DFT results

MgO (Fm-3m), Ga on Mg's site next to Li on Mg's site, charge +1, spin 1/2, about Cs symmetry, nucleus: Mg with 6 O at 2.00 to 2.22 Å, 2.22 Å from the atom with the most spin by DD-PBE0 on HSE06 geometries (remark: HSE06, which gave the structure, may spread the hole too far) => quadrupole coupling eQVzz/h of ²⁵Mg 6.06 MHz, net spin on the atom (in its Voronoi cell) 0.006 electrons
α-Al2O3, defect pair of a magnesium-on-aluminum substitution and a silicon-on-aluminum substitution (Mg_Al–Si_Al), charge +1, spin 1/2, about C1 symmetry, nucleus: Mg with 6 O at 1.93 to 2.33 Å, part of the defect, 2.33 Å from the atom with the most spin by HSE06 => quadrupole coupling eQVzz/h of ²⁵Mg 9.86 MHz, field-gradient asymmetry η 0.28, net spin on the atom (in its Voronoi cell) 0.004 electrons, net s spin on the atom (in its PAW sphere) -0.001 electrons, net d spin on the atom (in its PAW sphere) 0.001 electrons